compound & case & functional & remark & result \\
\hline
3C-SiC (space group F-43m) with 1.56% of the C atoms replaced by In (7.6×10²⁰ cm⁻³) & periodically repeated neutral dopants, lattice constants fixed at the undoped r2SCAN values, no SOC & DFT (r2SCAN) & not checked against measurements & calculated mean energy of the second-lowest minority-spin impurity band in the gap (above the valence band edge) 1.74 eV; calculated bottom of the second-lowest minority-spin impurity band in the gap (above the valence band edge) 1.58 eV; calculated top of the second-lowest minority-spin impurity band in the gap (above the valence band edge) 1.92 eV; filling of the second-lowest minority-spin impurity band in the gap 51 %; share on In of the second-lowest minority-spin impurity band in the gap 31 %; contribution of the neighbors of In to the second-lowest minority-spin impurity band in the gap 25 % \\
Al–F bond cleavage (Al(N(CH$_3$)$_2$)2F* → Al(N(CH$_3$)$_2$)2* + F*) on the Al/Rh termination of RhAl(110) & - & harmonic transition-state theory on r²SCAN+rVV10//rev-vdW-DF2 & the same calculation in rev-vdW-DF2 missed its lab check on barriers & log₁₀ of the forward rate constant k$_f$ (s⁻¹) at 200 °C 3.8; log₁₀ of the forward rate constant k$_f$ (s⁻¹) at 300 °C 5.6; log₁₀ of the forward rate constant k$_f$ (s⁻¹) at 400 °C 6.8; log10 of the reverse rate constant in s⁻¹ at 300 °C, per site at unit coverages 11.9; log10 of the fraction of gas-phase collisions with the surface that lead to reaction at 300 °C 0.0 \\
HF on Si-terminated Mo$_3$Si(110) & - & r²SCAN+rVV10//rev-vdW-DF2 & the same calculation in rev-vdW-DF2 missed its lab check on binding energies & harmonic Gibbs free energy of adsorption at 10 Pa and 200 °C 0.64 eV; harmonic Gibbs free energy of adsorption at 10 Pa and 300 °C 0.83 eV; harmonic Gibbs free energy of adsorption at 10 Pa and 400 °C 1.02 eV \\
As dangling bond (backed by one As, one Ga and one In) with added Cl near the interface of Al2O3 on As-terminated In0.5Ga0.5As(001) & depth 0.9 Å in the In$_{0.5}$Ga$_{0.5}$As, upper As-terminated (001) face against Al$_2$O$_3$, interface 1 & HISS & one site in one model; a lower structure may be missing; the passivant doesn't stay bonded at the defect; the defect moves or rebonds away from this site; the same calculation in HSE06 missed its lab check & thermodynamic charge-state transition energy (-1/-2) from the valence band top of In$_{0.5}$Ga$_{0.5}$As 0.58 eV \\